Computed values

formula; symmetry; method; surface energy per unit area [J m-2]
tetragonal B₂AsP(100) surface; #115; DFT (r2SCAN); 1.79